Calculated properties

Ca3CrN3 (Cmcm, no. 63) | r2SCAN meta-GGA | K_0 94 GPa
CsBiCl14 (P1) | r2SCAN+rVV10 | K_0 8 GPa
La9Co2In3 (P-3m1, no. 164) | r2SCAN meta-GGA | K_0 38 GPa
Sc3Mg8 (R-3m, no. 166) | r2SCAN meta-GGA | K_0 46 GPa